First-principles data

We ran optB86b-vdW on RaGa$_2$Cl$_8$ (P422) and found that its formation energy per atom is -1.67 eV per atom. When YCo$_3$B (Pm$\bar{3}$m) is calculated with r2SCAN meta-GGA, the bulk modulus B$_0$ is 151 GPa.